monoclinic ordered In0.25Al0.5Ga0.25As0.5Sb0.5 (Pm) | QSGW | calculated smallest direct gap: 1.134 eV
orthorhombic ZrSc intermetallic (Pmma), 1 + 1 superlattice | TM | volume: 23.4 Å³/atom
monoclinic ordered Cu2ZrSe1.5S1.5 (Cm) | DFT (r2SCAN) (remark: without LO-TO splitting) | highest zone-center phonon: 364 cm-1
tetragonal AuGaTe2 (gold gallium telluride) (I-42d) | PET-MAD-S 1.6 (machine-learned potential) | formation energy: -0.27 eV/atom
tetragonal TiCuAl4 intermetallic (I4/mmm) | PET-MAD-S 1.6 (machine-learned potential) | lowest optical phonon at the zone centre (negative if imaginary): 41.63 cm⁻¹
trigonal Ga2AlN2As (P3m1) | revTPSS (remark: doubtful: it includes the strain energy of another functional's geometry) | formation energy: -0.39 eV/atom
orthorhombic LuAlO3 (lutetium aluminum oxide) (Imma) | r2SCAN+D3(BJ)-ATM (remark: without LO-TO splitting) | highest zone-center phonon: 783 cm-1
Al2HfN2 (R-3m), on the lattice of Sc2HfN2 | r2SCAN+D3(BJ) (remark: without LO-TO splitting) | highest zone-center phonon: 383 cm-1